DFT results

With r2SCAN meta-GGA, we obtain for Sr₂ThAs₂Se (P3̄m1, No. 164) a modulus of rigidity of 38 GPa and a Young's modulus of 93 GPa.
Calculations on Ta9Pt2C8 (R-3m) with r2SCAN meta-GGA yield a magnetic moment of 0.0 μB/atom.
With r2SCAN meta-GGA, we obtain for the (2 2 1) face of Ni₅Pt₃ (Cmmm, No. 65) an Ead of F using r²SCAN of -0.58 eV.
With HSE06 with spin-orbit coupling where it matters, at 300 K, we obtain for orthorhombic MgSiN2 (Pna21) an n-type DOS effective mass md* at the HSE06 level of 0.36 m_0.